DFT results

Crystal & Symmetry & Case & Theory & Remark & Result \\
\hline
Cd1 Hg1 S4 Zn2 & No. 156 & biaxial ε∥ = +1%, (0001) plane & PET-OMAD-S (machine-learned potential) & - & ΔE vs. the undeformed cell 1.542 meV per atom; half-trace of the in-plane stress tensor (compression negative) 1.079 GPa \\
Ge1 O4 Sn1 & No. 13 & biaxial ε∥ = -3.6%, (100) plane & rigid-ion Morse (force field) & - & ΔE vs. the undeformed cell 38.09 meV per atom; half-trace of the in-plane stress tensor (compression negative) -16.91 GPa \\
O5 Sb1 Ta1 & No. 6 & +3.6% axial strain in the [010] direction & MACE-MPA-0 (machine-learned potential) & doubtful & ΔE vs. the undeformed cell 30.34 meV per atom; stress along the uniaxial loading direction (positive for tension) 17.79 GPa \\
tetragonal PbTiO3 & No. 99 & +0.8% axial strain in the [001] direction & PW91 & - & ΔE vs. the undeformed cell 0.064 meV per atom; stress along the uniaxial loading direction (positive for tension) 0.233 GPa \\